Simulation summary

PBEsol run on Cd3IrAu2 (space group P4/mmm) finished: bulk modulus B_0 = 137 GPa
PBEsol run on LiCu2PSe4 (space group I-42m, tetragonal) finished: bulk modulus B_0 = 56 GPa
HSE06 run on CoPt7 (space group Fm-3m, cubic) (remark: doubtful) finished: bulk modulus B_0 = 255 GPa
PBEsol run on CdZnIn4O8 (space group R3m, rhombohedral) finished: bulk modulus B_0 = 146 GPa
MACE-MPA-0 (machine-learned potential) run on KVCl6 (space group F-43m, cubic) finished: bulk modulus B_0 = 6 GPa
MACE-MPA-0+D3(BJ) (machine-learned potential) run on BeHg2Te3 (space group Cmc21, orthorhombic) finished: bulk modulus B_0 = 48 GPa
PET-OMAD-S (machine-learned potential) run on AlSiP (space group R3m, rhombohedral) finished: bulk modulus B_0 = 84 GPa
HSE06 run on Pt2Mg3In (space group Pn-3m, cubic) finished: bulk modulus B_0 = 81 GPa
EAM (force field) run on Pd5PtCu2 (space group I4/mmm, tetragonal) finished: bulk modulus B_0 = 172 GPa
PBEsol run on MgTiZn6 (space group P4/mmm, tetragonal) finished: bulk modulus B_0 = 89 GPa
PET-MAD-S 1.6 (machine-learned potential) run on Ag4Ti2SeSTe4 (space group Cm, monoclinic) finished: bulk modulus B_0 = 46 GPa
r²SCAN run on K2YRuO6 (space group Fm-3m, cubic) finished: bulk modulus B_0 = 131 GPa